| Compound | Symmetry | System | Functional | Remark | Result |
|---|---|---|---|---|---|
| single W atom adsorbed on a free-standing 2H-WSe2 monolayer at +2% biaxial strain | - | - | dielectric-dependent range-separated hybrid r2SCAN | the same atoms are lower as another defect; such values missed their lab check | donor level (+1/0) above E_v 0.68 eV; donor level (+1/0) below E_c 1.61 eV; (+1/0) charge transition level relative to the vacuum level -5.17 eV; acceptor level (0/-1) above E_v 1.74 eV; acceptor level (0/-1) below E_c 0.54 eV; (0/-1) charge transition level relative to the vacuum level -4.10 eV |
| 4H-CSi | #186 | Cu_{Si}, on the 2b site with 4 C neighbours at a mean 1.89 Å | r2SCAN with HSE06 band edges | less sure for a partly filled d or f shell; the host's gap may be too narrow; this method missed its lab check | acceptor level (0/-1) above E_v 1.52 eV; acceptor level (0/-1) below E_c 1.62 eV; double acceptor level (-1/-2) above E_v 2.10 eV; double acceptor level (-1/-2) below E_c 1.03 eV |
| diamond cubic Si | - | Ge_{Si}-H_{i} pair, net spin 1 μB at charge 0 and 0 μB at charge -1, in a metastable form at charge 0 | DFT (r2SCAN) | one charge is never the lowest (negative U); this method missed its lab check | acceptor level (0/-1) above E_v 0.24 eV; acceptor level (0/-1) below E_c 0.54 eV |
| monoclinic HfO2 | #14 | P_{O}, on the 4e site with 3 Hf + 1 O neighbours at a mean 2.19 Å | hybrid DFT (HSE06) | an unsure finite-size correction; the host's gap may be too narrow; not checked against measurements | transition level (+5/+3) above E_v 2.50 eV; transition level (+5/+3) below E_c 3.19 eV |
| BN | #216 | W_{B} | r2SCAN with HSE06 band edges | spin-orbit coupling matters here, and is left out; less sure for a partly filled d or f shell; an unsure finite-size correction; the host's gap may be too narrow | double donor level (+2/+1) above E_v 1.39 eV; double donor level (+2/+1) below E_c 4.40 eV |
| vanadium on Mo's site beside a vacancy of S in free-standing monolayer 2H-MoS2 | - | - | r2SCAN+rVV10 | such values missed their lab check | donor level (+1/0) above E_v -0.20 eV; donor level (+1/0) below E_c 1.96 eV; (+1/0) charge transition level relative to the vacuum level -6.36 eV; acceptor level (0/-1) above E_v 0.81 eV; acceptor level (0/-1) below E_c 0.96 eV; (0/-1) charge transition level relative to the vacuum level -5.35 eV |
| wurtzite GaN | P63mc | Hf on Ga's site | HSE06 + a hydrogenic model with r2SCAN's band mass | spin-orbit coupling matters here, and is left out; less sure for a partly filled d or f shell; the host's gap may be too narrow; this method missed its lab check | donor level (+1/0) above E_v 3.19 eV; donor level (+1/0) below E_c 0.03 eV |
| AlSb | #216 | H_{Sb} | hybrid DFT (HSE06) | spin-orbit coupling matters here, and is left out | transition level (+2/0) above E_v 0.49 eV; transition level (+2/0) below E_c 1.27 eV; transition level (0/-2) above E_v 0.96 eV; transition level (0/-2) below E_c 0.79 eV |